Calculated properties

Co2FeAl(111) grown on ZrSe2(0001) by r²SCAN+rVV10 (remark: this method failed a lab check: work of separation) → work of separation (WoS) 2.24 J/m^2